DFT results

- orthorhombic CaMg$_{2}$Au in Cmcm, dilute-limit Al incorporation: DFT-r2SCAN (remark: it replaces Mg) heat of solution at saturation 0.18 eV, change of volume -9.5 Å³ per solute atom